{"formula": "TiTa2Nb5", "sg": "I4/mmm", "case": "neutral niobium on the titanium site (Nb_Ti), 32-atom supercell", "xc": "GGA-PBEsol", "mean density of states in a window of roughly ±0.4 eV centred on E_F [states/eV per atom]": 1.453}